Calculated properties

| Crystal | Symmetry | System | Functional | Remark | ²⁷Al isotropic hyperfine coupling constant [MHz] | ²⁷Al anisotropic hyperfine constant b (A∥ = a + 2b) [MHz] |
|---|---|---|---|---|---|---|
| θ-Al2O3 | - | substitutional Si on the Al site neighboring substitutional Mg on the Al site, charge -1, spin 1/2, on the Al site with 4 O at a mean 1.77 Å and the Al site with 6 O at a mean 1.93 Å, about C1 symmetry, nucleus: Al with 6 O at 1.86 to 2.00 Å, 3.27 Å from the atom with the most spin | DD-PBE0 on HSE06 geometries | this charge is never the stable one; the isotropic part lacks core polarization | 44.0 | 2.21 |
| wurtzite AlN | #186 | substitutional S on the N site neighboring substitutional Ca on the Al site, charge +1, spin 1/2, about Cs symmetry, nucleus: Al with 4 N at 1.86 to 1.90 Å, 1.9 Å from the atom with the most spin, mean of 2 alike | PBEsol on HSE06 geometries | the isotropic part lacks core polarization | -18.5 | 0.44 |